Formula & Case & Method & Remark & Transition level above valence band of orthorhombic HfO2 (0/-2) [eV] \\
\hline
O vacancy near the interface of orthorhombic HfO$_{2}$(100) on amorphous SiO$_{2}$ & d = 0.6 Å from interface 1 into a-SiO$_{2}$, first shell 1 Hf / 1 Si & TASK & one site in one model; the carrier is trapped on other atoms nearby; not converged with the cell's size; the same calculation in HSE06 missed its lab check & 5.26 \\